Simulation summary

LDA gives cotunnite SrF2 (remark: doubtful: it includes the strain energy of another functional's geometry) an E_f of -4.31 eV atom⁻¹. As measured, SrF2 (Fm-3m) has a formation enthalpy of -1215 kJ/mol (298 K). optB88-vdW gives PdNiAs in P-62m a volume of 14.5 A^3/atom. PBE gives HfTaSiGe in Pmm2 (at a pressure of 16 GPa) a D(E) averaged from about 0.2 eV below to about 0.2 eV above EF of 0.431 states/eV per atom. rigid-ion Morse (force field) gives BaCaTi2O6 in P4/mmm (-2.4% biaxial strain in the (110) plane) a volume of 11.7 A^3/atom. PET-OMat-S (machine-learned potential) predicts that Ca2MnCuO6 in P4/mmm has a volume of 11.1 A^3/atom. rev-vdW-DF2 predicts that MgPb3O4 in I4mm (+0.75% biaxial strain in the (001) plane) (remark: doubtful) has an orientationally averaged effective hole mass (harmonic average) of 3.784 m0. r2SCAN gives HfWB in P3m1 (same cell size and shape as HfWC) a D(E) averaged from about 0.2 eV below to about 0.2 eV above EF of 0.681 states/eV per atom, an avg. Fermi velocity vF of 3.742 10⁵ m/s, a VRH shear modulus G of 64.24 GPa, a Hill-averaged Young's modulus of 177.1 GPa, an elastic stiffness c11 of 446.9 GPa and an elastic stiffness c12 of 118.9 GPa. PBE gives marcasite FeTe2 a density of 8.046 g cm⁻³, a ⟨dNN⟩ of 2.559 Å, a unit-cell edge length a of 5.264 Å, a b lattice parameter of 6.261 Å, a lattice parameter c of 3.895 Å and a mean Te-site bond distance (CN = 4) of 2.665 Å. Measurements on FeTe2 (Pnnm) find a density of 8.094 g/cm³ (300 K) and a = 5.26 Å (ε, oP6, on the paper's own axes). PBE+D3(BJ) predicts that HfZrSn2S8 in P3m1 (+1.6% biaxial strain in the (0001) plane, other dimensions held) has an orientationally averaged effective hole mass (harmonic average) of 0.870 m0. PET-MAD-S 1.6 (machine-learned potential) gives Ta3NbC4 in R-3m (under biaxial strain of +3% in the (0001) plane, other dimensions fixed) an elastic strain energy of 33.63 meV per atom and an average in-plane stress (tensile positive) of 15.52 GPa. rev-vdW-DF2 gives L12 PtAu3 in Pm-3m an avg. Fermi velocity vF of 6.339 10⁵ m/s. LDA gives BaPbZr2O6 in Amm2 (remark: doubtful) an orientationally averaged effective hole mass (harmonic average) of 1.614 m0. r2SCAN gives CaF2 in Fm-3m a lowest optical phonon frequency at Γ (imaginary shown as negative) of 271.0 1/cm. GFN1-xTB (tight binding) predicts that Al4P3As in Pm (under biaxial strain of +1.5% in the (100) plane) has an elastic strain energy of 3.888 meV per atom and an average in-plane stress (tensile positive) of 1.869 GPa. r2SCAN+rVV10 predicts that alpha-Ti3C2Si (under biaxial strain of +3% in the (0001) plane) has a D(E) averaged from about 0.4 eV below to about 0.4 eV above EF of 0.315 states/eV per atom. PBE gives CdPbSSe in P3m1 a lowest optical phonon frequency at Γ (imaginary shown as negative) of 24.00 1/cm.